{"formula": "Cd3HgS2Te2", "sg": "Pmm2", "xc": "PET-MAD-S 1.6 (machine-learned potential)", "bulk modulus [GPa]": 47}
{"formula": "Tl2MnSnTe4", "sg": "#121", "xc": "PBEsol", "bulk modulus [GPa]": 27}
{"formula": "Mg2ZnGeO4", "sg": "#12", "xc": "MACE-MPA-0 (machine-learned potential)", "bulk modulus [GPa]": 138}
{"formula": "HgBe3S3Te", "sg": "#156", "xc": "PET-MAD-S 1.6+D3(BJ) (machine-learned potential)", "bulk modulus [GPa]": 71}
{"formula": "FePtAl2", "sg": "#123", "xc": "HSE06", "bulk modulus [GPa]": 206}
{"formula": "Mg5CdS2Se4", "sg": "#1", "xc": "PET-MAD-S 1.6 (machine-learned potential)", "bulk modulus [GPa]": 51}
{"formula": "Y3RuZn3Ge2", "sg": "P-62m", "xc": "PET-MAD-S 1.6 (machine-learned potential)", "bulk modulus [GPa]": 80}
{"formula": "NiCuF6", "sg": "#148", "xc": "MACE-MPA-0 (machine-learned potential)", "bulk modulus [GPa]": 34}
{"formula": "Nb3Mo7", "sg": "#12", "xc": "PET-MAD-S 1.6 (machine-learned potential)", "bulk modulus [GPa]": 159}
{"formula": "Sc4CuAuAg6", "sg": "I4mm", "xc": "PET-OMat-S (machine-learned potential)", "bulk modulus [GPa]": 92}
{"formula": "Sc4IrCu3", "sg": "#123", "xc": "HSE06", "bulk modulus [GPa]": 105}
{"formula": "Hf2O", "sg": "#164", "xc": "vdW-DF-cx", "bulk modulus [GPa]": 189}
{"formula": "ErOs2", "sg": "#227", "xc": "PET-OMat-S (machine-learned potential)", "bulk modulus [GPa]": 212}
{"formula": "SrCoSb", "sg": "#194", "case": "at the lattice parameters of SrPdSb", "xc": "SevenNet-0 (machine-learned potential)", "bulk modulus [GPa]": 34}
{"formula": "LaNiO6I", "sg": "#149", "xc": "CHGNet 0.3.0 (machine-learned potential)", "bulk modulus [GPa]": 110}
{"formula": "V2CSb", "sg": "#194", "xc": "PET-OMat-S (machine-learned potential)", "bulk modulus [GPa]": 147}